Calculated properties

Q: What does DFT-HSE06 give for Y substituting for Sn in rutile SnO2 (P4_2/mnm, #136) (charge 0, spin 1/2, about Cs symmetry, nucleus: O with 2 Sn at 2.14 to 2.15 Å and 1 Y at 2.38 Å, with the most spin)?
A: The isotropic ¹⁷O hyperfine coupling a is -49.7 MHz, the axial ¹⁷O hyperfine coupling b (A∥ = a + 2b) is -129 MHz, the quadrupole coupling eQVzz/h of ¹⁷O is -13.9 MHz, the field-gradient asymmetry η is 0.46, the net spin on the atom (in its Voronoi cell) is 0.878 electrons and the net s spin on the atom (in its PAW sphere) is 0.013 electrons.

Task: estimate the HSE06-D3(BJ) on r2SCAN+rVV10 geometries result for a heterostructure of monolayer WS2 on polar monolayer α-In2Se3 (√7×√7 on 2×2 cells, rotated by 19°, the polar layer strained to fit, the polar layer's dipole away from WS2, which lies on its sixfold side) (remark: not checked against measurements).
Answer: electrostatic potential step (vacuum above minus below) -1.161 V

Q: What does ωB97M-V/SMD//B3LYP-D4 give for the first transition state in the aqueous cleavage of the Si-O bond of Si(OH)F2-OSi(OH)3 (a cluster model of SiO2) by HO2⁻ (keeping its O-O bond) (3 further explicit waters, etchant at 1 mol/L, associative path; at this point: Si-O forms and H transfer)?
A: The Si-O Wiberg bond order (bond to the leaving group) is 0.75, the intrinsic atomic orbital charge on the central Si is 2.03 e, the intrinsic atomic orbital charge on the leaving O is -1.03 e and the Si-O Wiberg bond order (forming bond) is 0.12.

Q: What does r2SCAN+rVV10 on r2SCAN geometries give for cleavage fracture on a (111) plane decorated with Pt_Ir substitutional defects in cubic Ir (Fm-3m, #225) (3.91 Pt atoms/nm² (1 per 4 primitive surface cells), charge-neutral supercell, cleaved between atomic layers 2.22 Å apart) (remark: not checked against measurements)?
A: The change in the rigid work of separation per Pt atom (from the pure crystal's) is -0.56 eV, the peak traction (in rigid separation, estimated at r2SCAN's peak opening) is 42.0 GPa and the relative change in the peak traction (from the pure crystal's, estimated at r2SCAN's peak opening) is -6.9 %.

Q: What does RPBE ΔSCF on r2SCAN+rVV10 geometries give for a Si atom (bonded to 2 H and 2 N, and to 4 Mo of the surface) of intact adsorbed SiH2(NHtBu)2 on clean (110) surface of molybdenum (at a coverage of 0.65/nm²) (remark: not checked against measurements; at best metastable, as a reacted form is lower)?
A: The core-level Si 2p3/2 binding-energy shift (relative to Si bonded to 2 H and 2 N in gaseous SiH2(NHtBu)2, after adding the adsorbate-free surface's work function) is -0.92 eV.

Task: estimate the RPBE on r2SCAN geometries result for vacancy-mediated migration of Os in tetragonal CuAl2 (I4/mcm, #140) (occupying the Al lattice site, associated with a missing Al atom) (remark: not checked against measurements; activation energies built on it missed their lab check).
Answer: migration barrier (in all three dimensions) 0.95 eV and top of the highest hop in which the guest moves (above the lowest guest-vacancy pair) 0.95 eV

Q: What does DFT-r2SCAN give for cubic Nb (Im-3m, #229) ((112)[11-1] shear loading, all other σij = 0) (remark: the structure may change to another form before the highest stress)?
A: The volume change (at 4.4% shear strain) is 0.0 %, the volume change (at 5.2% shear strain) is 0.1 %, the volume change (at 6.1% shear strain) is 0.1 %, the volume change (at 7% shear strain) is 0.1 %, the volume change (at 7.9% shear strain) is 0.1 % and the volume change (at 8.3% shear strain) is 0.1 %.

Task: estimate the LAK on r2SCAN geometries result for an O atom (bonded to 4 In at 2.13 to 2.35 Å) in amorphous In-Ga-Zn-O (In:Ga:Zn = 10:1:1) (defect-free quenched configuration #5) (remark: such values missed their lab check; a learned potential made the glass; the sign means little, as η is near 1).
Answer: quadrupole coupling C_Q of ¹⁷O -2.90 MHz

Task: estimate the HSE06 ΔSCF on HSE06+D3(BJ) geometries result for a Se atom (bonded to 3 W at 2.49 to 2.51 Å; 3.5 Å from the defect's centre; 1.4 Å into the monolayer WSe2 from the other interface) at a Se vacancy (charge -2; 1.6 Å into the monolayer WSe2 from the interface) in a stack of amorphous HfO2 on monolayer WSe2 (remark: atoms' shifts narrowly missed their lab check; one small model of the interface).
Answer: core-level Se 3d binding-energy shift (relative to the mean line inside the monolayer WSe2 without the defect) -0.98 eV

Q: What does DFT-PBEsol give for ZB ZnO containing yttrium dopants on 12.5% of cation sites and compensating cation vacancies at a site fraction of 6.25% (σ = 0, single SQS configuration, Zn39Y6O48) (remark: not checked against measurements)?
A: The energy relative to the wurtzite phase is 10.0 meV per formula unit.

Q: What does r2SCAN with half a core hole give for an O atom (neighbours Ga at 1.83 Å (which has 4 O), Zn at 1.92 Å (4 O), In at 2.09 Å (6 O)) in amorphous In-Ga-Zn-O (In:Ga:Zn = 2:3:1) (pristine, quenched model 7, 1 eV broadening, energies calibrated against the measured ZnO peak) (remark: not checked against measurements; a learned potential made the glass)?
A: The peak cross-section of the O K-edge absorption (the only peak) is 1.07 Mb.

Task: estimate the r2SCAN ΔSCF on r2SCAN+rVV10 geometries result for an N atom (in C8H24N4Ta; bonded to 2 C and Ta, and to W of the surface; one of 3 alike) of the adsorbed product of the step Ta(NMe2)5 → Ta(NMe2)4* + NMe2* on clean (110) surface of tungsten (at a coverage of 0.88/nm²) (remark: its lab check passed, but had no case like this; the product may have lower forms).
Answer: core-level N 1s binding energy (from the Fermi level, calibrated to one measured line) 399.20 eV

Task: estimate the r2SCAN+rVV10 on rescaled r2SCAN geometries result for the V_Al–N complex in cubic PtAl2 (Fm-3m, #225) (N coordinated by 4 Al, one Pt displaced from its lattice site onto the Al sublattice) (remark: not checked against measurements; the lowest interstitial has a host atom off its site, which may take a high barrier to reach; in the undisturbed crystal it would dissolve less, bind to vacancies much more strongly and perhaps move faster; a site further from the vacancy may bind it more).
Answer: binding energy of interstitial N to the vacancy (positive if they attract, without zero-point energy) 0.09 eV and binding energy of interstitial N to the vacancy (positive if they attract, with zero-point energy from r2SCAN) 0.09 eV

Task: estimate the binary-encounter-Bethe (BEB) theory on G0W0 levels//ωB97X-D3(BJ) result for gaseous CaH (name: calcium monohydride) (remark: not checked against measurements).
Answer: electron-impact ionization rate coefficient (Maxwellian electrons, kT = 2 eV) 2.9e-15 m³/s, electron-impact ionization rate coefficient (Maxwellian electrons, kT = 3 eV) 1.1e-14 m³/s, electron-impact ionization rate coefficient (Maxwellian electrons, kT = 5 eV) 3.4e-14 m³/s and electron-impact ionization rate coefficient (Maxwellian electrons, kT = 10 eV) 9.2e-14 m³/s

Q: What does HSE06 on r2SCAN geometries give for the recoil ejection of Cl from the surface of rearranged form of amorphous Al2O3 with OH, then modified (added HCl: 0.9 per nm²) (kick along the outward normal to the Cl atom, which has 1 Cl-Al bond to the surface and lies 0.34 Å below the highest atom, 1.11 nm² cell at 0 K) (remark: not checked against measurements; a learned potential made the glass)?
A: The frozen-atom removal energy (to take neutral Cl far away with every atom frozen) is 5.46 eV.

Q: What does DFT-r2SCAN give for a Ga atom (bonded to 5 O; 3.52 Å from the defect) at interstitial H (charge -1; as H on metal; nearest metals Ga at 1.6 Å, Ga at 2.5 Å, Ga at 3.0 Å, Ga at 3.2 Å and Ga at 3.3 Å) in amorphous Ga2O3 (remark: not checked against measurements; a learned potential made the glass; usually not the lowest form at this charge; includes a lasting rearrangement of the glass; without the cell's charged background, about 0.2 eV higher per unit of positive charge; with the core hole its sign may differ)?
A: The initial-state Ga 1s binding-energy shift (relative to its element's mean in the defect-free film) is 0.03 eV and the initial-state Ga 1s binding-energy shift (relative to the same atom without the defect) is -0.18 eV.